Crystal; Symmetry; Case; Theory; Remark; Result
Cl adsorbed on Co/Si-terminated CoSi(100); -; 1.3 Cl/nm², most stable site; rev-vdW-DF2; -; "maximum host-atom displacement Δr_max 0.08 Å; energy cost of distorting the host lattice 0.06 eV"
single In atom adsorbed at a close-packed step of Cu(100); -; -; transition-state theory on r2SCAN+rVV10; this method missed its lab check on barriers; "interlayer mass-transport rate per path, hopping mechanism, downward, at 25 °C 92000 s⁻¹; interlayer mass-transport rate per path, hopping mechanism, downward, at 100 °C 2.7e+06 s⁻¹; interlayer mass-transport rate per path, hopping mechanism, downward, at 250 °C 1.3e+08 s⁻¹; interlayer mass-transport rate per path, hopping mechanism, downward, at 400 °C 1.1e+09 s⁻¹"
β-Si3N4; P63/m; Mg on Si's site next to Ti on Si's site, net spin 0 μB at charge 0 and 1 μB at charge -1, in a metastable form at charge -1; r²SCAN; "the spin is unsure; such energies were too low in their lab check"; "E_em for electron capture at q = 0 (vertical, if radiative) 1.60 eV; vertical excitation energy from the VBM to the defect level, initial charge state 0 3.39 eV"
diamond-cubic Ge; Fd-3m; interstitial Ti, at the measured lattice, charge +2, spin 1, about C3v symmetry, nucleus: Ge with 4 Ge at 2.44 to 2.57 Å and 1 Ti at 2.58 Å, 2.58 Å from the atom with the most spin, mean of 3 alike; PBEsol on HSE06 geometries; the isotropic part lacks core polarization; "⁷³Ge Fermi contact hyperfine interaction 0.27 MHz; ⁷³Ge dipolar hyperfine constant T (A∥ = a_iso + 2T) 0.25 MHz"
3C-GaP; -; complex formed by substitutional cadmium on the gallium site and substitutional zinc on the gallium site, charge -1, spin 1/2, about Cs symmetry, nucleus: Zn with 4 P at 2.34 to 2.39 Å, part of the defect, 2.36 Å from the atom with the most spin; DD-PBE0 on HSE06 geometries; the isotropic part lacks core polarization; "isotropic hyperfine coupling constant of ⁶⁷Zn -12.0 MHz; ⁶⁷Zn anisotropic hyperfine constant b (A∥ = a + 2b) 2.80 MHz"
P_Si–H complex near the Si(001)/SiO2 interface; -; at a depth of 7.8 Å in the Si from interface 1; HISS; "one site in one model; not checked against measurements"; energy required to remove the H atom to a free neutral atom at fixed defect charge +1 0.61 eV
CH3C(CH)(O)O adsorbed on Ir(100); -; -; rev-vdW-DF2; -; "d_min(C–Ir), adsorbate C to surface Ir 2.00 Å; d_min(O–Ir), adsorbate O to surface Ir 2.01 Å; C-H bond length of the adsorbed species 1.10 Å; r_max(C–C), adsorbate-internal bonds 1.53 Å; maximum C–O bond distance in the adsorbate 1.55 Å"
TiN(111) with a complete NH monolayer at the would-be N positions; -; "C atom (in C6H18N3Ti; bonded to 3 H and C; one of 2 alike) of the adsorbed product of the step N-Ti(NEtMe)3* + NH3 → N-Ti(NH2)(NEtMe)2* + HNEtMe (earlier: Ti(NEtMe)4 binds at N-H and loses NEtMe as HNEtMe), θ = 1.08 nm⁻²"; r2SCAN ΔSCF on r2SCAN+rVV10 geometries; "not checked against measurements; an idealized termination; the product may have lower forms"; initial-state part of the C 1s shift (relative to C bonded to 3 H and C in gaseous Ti(NEtMe)4, after adding the adsorbate-free surface's work function) -0.71 eV
V_Si near the interface of SiO2 on strain-relaxed Si0.25Ge0.75(001); -; 8.0 Å from interface 1 toward the Si0.25Ge0.75 interior, site neighbours 3 Ge + 1 Si, Fermi level at the valence-band edge of Si0.25Ge0.75, relative to elemental Si; r²SCAN; "one site in one model; includes a wider rearrangement of the stack; not checked against measurements"; defect formation energy E_f for q = -4 4.84 eV
interstitial O near the interface of SiO2 on the polar faces of GaN; -; 0.2 Å into the GaN from interface 1, the Ga face, (0001), of GaN against SiO2, bonded to 2 Ga + 1 N at charge +2, bonded to 3 Ga at charge -2; r²SCAN; "one site in one model; one charge is only metastable; the same calculation in HSE06 missed its lab check"; +1/0 trap level above the GaN valence band edge -0.19 eV
interstitially incorporated H close to where an amorphous SiO2 film meets a single layer of MoS2; -; 7.7 Å from interface 2 in a-SiO2, bonded to 1 O for q = +1 and to 1 Si for q = -1; HSE06+D3(BJ); one site in one model; "net spin polarization N↑ − N↓ in charge state -1 0.00 Bohr magnetons; d(H–Si), shortest bond of the H atom, q = -1 1.477 Å; net atomic charge on the H atom from IAO population analysis, charge state -1 -0.21 e"
slab of GaN(0001) passivated with NH2 on ¾ of its uppermost Ga atoms and NH3 on the remaining ¼, at an added HF coverage of 1.9 per nm²; -; removal of one surface atom as NH3(g), periodic surface cell, 1.05 nm² in area; HSE06//r2SCAN+rVV10; "not checked against measurements; an upper bound; the polar slab has an unscreened field"; energy cost of removal at the easiest site found, with any ligands abstracted from the surface 0.15 eV
amorphous Ga-Zn-O with Ga:Zn = 1:1; -; O atom (bonded to 2 Ga and 2 Zn at 1.85 to 2.21 Å), pristine structure from quench run 7; LAK on r2SCAN geometries; "such values missed their lab check; a learned potential made the glass"; ¹⁷O quadrupole coupling C_Q (eQV_zz/h) 3.51 MHz
polar Pca2_1 ZrO2(001) slab between the (110) faces of two molybdenum electrodes shorted together; -; 8 cation planes thick, bcc Mo strained to fit the film, abrupt single-domain model, polarization counted from cubic fluorite, with 1/2 O added and 1/2 H added for each outermost cation at its top interface; TASK on r2SCAN+rVV10 geometries; not checked against measurements; difference in average electron barrier height of the two interfaces (polarization up minus down) 0.05 eV
amorphous In-Zn-O with In:Zn = 1:5; -; "O atom (bonded to 1 In and 3 Zn; 3.64 Å from the defect) at interstitial H (charge -1; as a hydroxyl; nearest metals Zn at 2.4 Å, Zn at 2.5 Å, Zn at 2.7 Å, Zn at 2.8 Å and In at 2.8 Å)"; LAK on r2SCAN geometries; "such values missed their lab check; a learned potential made the glass; it may ionize in a larger cell; metals trap two of the electrons, and in HSE06 such forms are almost never as stable as charge +1; includes a lasting rearrangement of the glass"; ¹⁷O quadrupole coupling C_Q (eQV_zz/h) 3.28 MHz
aqueous conversion of [Ta(HPO4)(H2PO4)(OH)3]⁻ (distorted octahedral, singlet, ligand bound by 3 phosphoryl O, protonated at phosphoryl O ×3) to [Ta(HPO4)(H2PO4)(OH)3(H2O)]⁻ (pentagonal bipyramidal, singlet, ligand bound by 3 phosphoryl O, protonated at phosphoryl O ×3); -; "balanced by liquid water; ligand, in any protonation state: phosphate"; ωB97M-V/SMD//B3LYP-D4 with no outer waters; not checked against measurements; standard Gibbs energy change at 25 °C 18.9 kJ mol⁻¹